Calculated properties

Within HSE06, a N_i center in c-In2O3 (charge 0, spin 1/2, about C1 symmetry, nucleus: In with 5 O at 2.11 to 2.21 Å and 1 N at 2.40 Å, 2.4 Å from the atom with the most spin) (remark: the sign means little, as η is near 1) is found to have a NQCC of ¹¹⁵In of 99.0 MHz and an EFG asymmetry (Vxx − Vyy)/Vzz of 0.93.